Simulation summary

* gaseous [ZnF2]2, name: zinc difluoride dimer: binary-encounter-Bethe (BEB) theory on Hartree-Fock orbitals with an ωB97M-V threshold (remark: not checked against measurements; its ionization threshold is unsure) σ_max (total electron-impact ionization) 9.01 Å², E(σ_max) for electron-impact ionization 133 eV
* the gas-phase dissociative ionization e⁻ + SeOBr → SeO⁺ + Br + 2 e⁻: PBE0-D3(BJ)//ωB97X-D3(BJ) (remark: not checked against measurements) 0 K thermochemical threshold energy 12.05 eV
* the gas-phase dissociation HCOOMe⁺ → O2CH⁺ (rearranged) + CH3, parent molecule: methyl formate: ωB97M-V//ωB97X-D3(BJ) (remark: not checked against measurements) ΔE of dissociation at 0 K 0.66 eV
* non-crystalline Ga-Zn oxide of metal composition Ga:Zn = 2:1, Ga atom (bonded to 4 O; 3.55 Å from the defect) (the higher in coupling of 2 such) at an O vacancy holding two H (charge +2; as one H on metal and a hydroxyl; the missing O was bonded to 3 Ga; nearest metals Ga at 1.6 Å, Ga at 2.0 Å, Ga at 2.3 Å, Zn at 3.1 Å and Ga at 3.2 Å): HSE06 on r²SCAN geometries (remark: such values missed their lab check; a learned potential made the glass) ⁷¹Ga quadrupole coupling C_Q (eQV_zz/h) 20.6 MHz